First-principles data

Formula & Symmetry & Case & Functional & Remark & Result \\
\hline
CaGaAl2 & Pnma & - & r2SCAN+rVV10 & - & density of states within about 0.4 eV of the Fermi level 0.301 states/eV per atom \\
Ru2Al3 & I4/mmm & - & PBEsol & - & density of states within about 0.4 eV of the Fermi level 0.344 states/eV per atom \\
SrAgCuSi2 & I-4m2 & Pb at the Si position (PbSi), 1/10 substitution & OFR2 & - & density of states within about 0.4 eV of the Fermi level 0.335 states/eV per atom \\
WSi2C3 & P3m1 & Sn at the C position (SnC) (next to 1 Si and 3 W), 16.7% Sn doping & sX-LDA & - & density of states within about 0.4 eV of the Fermi level 0.281 states/eV per atom \\
ordered Zr0.5Ti0.5Se1.5Te0.5 & P3m1 & Nb at the Ti position (NbTi), 1/4 substitution & r²SCAN & - & density of states within about 0.4 eV of the Fermi level 0.353 states/eV per atom \\
La2Ir2Pt2P3 & I-4m2 & neutral missing P atom (VP) (4-fold site), 36-atom supercell & HSE12 & - & density of states within about 0.4 eV of the Fermi level 0.261 states/eV per atom \\
HfTi3Mo4C8 & P-1 & Si substituting for C (site 2 of 3), 1 in 24 & HISS & - & density of states within about 0.4 eV of the Fermi level 0.157 states/eV per atom \\
Zr2PtPdCu2In2 & P-4m2 & Ni at the Cu position (NiCu) (site 1 of 2), 1/8 substitution & LDA & - & density of states within about 0.4 eV of the Fermi level 0.458 states/eV per atom \\
SrMgAu2Ga2 & P-3m1 & Sn at the Mg position (SnMg), 1/9 substitution & PBEsol & - & density of states within about 0.4 eV of the Fermi level 0.392 states/eV per atom \\
hexagonal VB2 & - & Mo at the vanadium position (Mo_V), 1/8 substitution & HSE06 & - & density of states within about 0.4 eV of the Fermi level 0.270 states/eV per atom \\
K2HfTaO6 & Fm-3m & Cs at the K position (CsK), 1/8 substitution & HSE06 & - & density of states within about 0.4 eV of the Fermi level 0.430 states/eV per atom \\
YPdAuZn5 & C2/m & - & N12 & - & density of states within about 0.4 eV of the Fermi level 0.378 states/eV per atom \\
BaCu2Al3 & P6/mmm & neutral Al self-interstitial (Al_i), 36-atom supercell & SG4 & doubtful: a label or description may not fit the structure that was computed & density of states within about 0.4 eV of the Fermi level 0.354 states/eV per atom \\
hexagonal NbB2 & - & - & TM & - & density of states within about 0.4 eV of the Fermi level 0.328 states/eV per atom \\
NbVI6 & P-31m & neutral Cu in an interstitial position (Cu_i), 24-atom supercell & rVV10 & doubtful: the moment doesn't fit the electron count, so bands are partly filled on this k-mesh & density of states within about 0.4 eV of the Fermi level 0.718 states/eV per atom; spin polarisation near the Fermi level -5.99 %; net spin moment of the cell 4.678 μB; largest spin moment on one atom 2.351 μB \\
Sn2TiSe6 & P-31m & - & HSE06 & - & density of states within about 0.4 eV of the Fermi level 0.160 states/eV per atom \\